Computed values

Crystal & Space group & System & Functional & Result \\
\hline
rhombohedral Al$_{2}$AgNi & R-3m, rhombohedral & - & PBEsol & ρ$_{0λ}$ along c 9.411 10⁻¹⁶ Ω m² \\
tetragonal WHfTaC$_{3}$ & I4mm, tetragonal & - & PBE & ρ$_{0λ}$ along c 17.85 10⁻¹⁶ Ω m² \\
rhombohedral Bi$_{2}$Ag & R-3m, rhombohedral & - & AM05 & ρ$_{0λ}$ along c 12.17 10⁻¹⁶ Ω m² \\
tetragonal Al$_{4}$CuRu & I422, tetragonal & - & PBE & ρ$_{0λ}$ along c 16.58 10⁻¹⁶ Ω m² \\
TiPdTe4 & P-3m1 & on the lattice of HfPdTe4 & rev-vdW-DF2 & ρ$_{0λ}$ along c 63.70 10⁻¹⁶ Ω m² \\
tetragonal Ni$_{2}$YGe$_{2}$ & I4/mmm, tetragonal & - & PBEsol & ρ$_{0λ}$ along c 9.254 10⁻¹⁶ Ω m² \\
trigonal Zr$_{3}$CN$_{2}$ & P-3m1, trigonal & - & PBE & ρ$_{0λ}$ along c 9.091 10⁻¹⁶ Ω m² \\
hexagonal HfBe$_{5}$ & P6/mmm, hexagonal & - & PBEsol & ρ$_{0λ}$ along c 20.67 10⁻¹⁶ Ω m² \\
tetragonal Al$_{4}$Ag & I4/mmm, tetragonal & - & PBEsol & ρ$_{0λ}$ along c 10.62 10⁻¹⁶ Ω m² \\
tetragonal TiSiN & I-4m2, tetragonal & - & PBE & ρ$_{0λ}$ along c 13.09 10⁻¹⁶ Ω m² \\
rhombohedral Al$_{2}$AgTi & R3m, rhombohedral & on the lattice of TiCuAl2 & PBE & ρ$_{0λ}$ along c 28.54 10⁻¹⁶ Ω m² \\
hexagonal NiRu$_{5}$ & P-6m2, hexagonal & - & PBE & ρ$_{0λ}$ along c 7.403 10⁻¹⁶ Ω m² \\
PtNiAl3 & P3m1 & - & PBE & ρ$_{0λ}$ along c 23.70 10⁻¹⁶ Ω m² \\
rhombohedral Ga$_{2}$Cu$_{2}$Pt & R3m, rhombohedral & - & PBE & ρ$_{0λ}$ along c 18.19 10⁻¹⁶ Ω m² \\
trigonal Al$_{2}$Ni & P-3m1, trigonal & - & LDA & ρ$_{0λ}$ along c 8.595 10⁻¹⁶ Ω m² \\
tetragonal WTiN & P4/nmm, tetragonal & - & PBEsol & ρ$_{0λ}$ along c 39.23 10⁻¹⁶ Ω m² \\
1T-titanium ditelluride & - & - & PBE+D3(BJ) & ρ$_{0λ}$ along c 47.58 10⁻¹⁶ Ω m² \\
Pt2Ge3 & P-3m1 & - & PBE & ρ$_{0λ}$ along c 12.54 10⁻¹⁶ Ω m² \\
HfMoS3Te & P3m1 & - & PBE+D3(BJ) & ρ$_{0λ}$ along c 1149 10⁻¹⁶ Ω m² \\
tetragonal NiRuNbSi$_{2}$ & I-4m2, tetragonal & - & PBE & ρ$_{0λ}$ along c 8.029 10⁻¹⁶ Ω m² \\
hexagonal close-packed barium & - & - & PBEsol & ρ$_{0λ}$ along c 27.41 10⁻¹⁶ Ω m²; energy relative to bcc 9.37 meV per atom \\
TaHf2C3 & P-3m1 & on the lattice of TaNb2C3 & PBEsol & ρ$_{0λ}$ along c 12.63 10⁻¹⁶ Ω m² \\
hcp Hf & P63/mmc & - & PBEsol & ρ$_{0λ}$ along c 11.24 10⁻¹⁶ Ω m² \\
rhombohedral Al$_{2}$CuTi & R3m, rhombohedral & - & PBE & ρ$_{0λ}$ along c 29.17 10⁻¹⁶ Ω m² \\